Calculated properties

YScPt2 (Fm-3m), Nb_Sc defect, site fraction 1/8; SCAN+rVV10; DOS near EF (about ±0.4 eV) 0.550 states/eV per atom